1. scheelite-type LiGdMo2O8 in I-4, no. 82: r2SCAN+U (remark: the magnetic order is undecided) net magnetic moment μ 0.58 Bohr magnetons per atom
2. Hg3In2Te6 in C2, no. 5: r2SCAN+rVV10 net magnetic moment μ 0.00 Bohr magnetons per atom
3. Ti6PdIn in Pm-3, no. 200: r2SCAN net magnetic moment μ 0.00 Bohr magnetons per atom
4. MgAl2GeN4 in Pmn21, no. 31: HSE06 net magnetic moment μ 0.00 Bohr magnetons per atom
5. NaAlS2 in I-42d, no. 122: r2SCAN net magnetic moment μ 0.00 Bohr magnetons per atom
6. MnCo5Al4 in R-3m, no. 166: r2SCAN (remark: the magnetic order is undecided) net magnetic moment μ 0.00 Bohr magnetons per atom
7. MgV2O5 in Cmcm: r2SCAN+U net magnetic moment μ 0.00 Bohr magnetons per atom
8. Ti2AlB6 in P6/mmm, no. 191: r2SCAN net magnetic moment μ 0.00 Bohr magnetons per atom
9. Co2CuGe2 in Pmma, no. 51: r2SCAN net magnetic moment μ 0.18 Bohr magnetons per atom
10. Ca3Mn2O7 in Cmc21: r2SCAN+U net magnetic moment μ 0.00 Bohr magnetons per atom
11. Zn(OH)2 in P212121: r2SCAN+rVV10 net magnetic moment μ 0.00 Bohr magnetons per atom
12. TiCoRuGa in F-43m, no. 216: r2SCAN net magnetic moment μ 0.00 Bohr magnetons per atom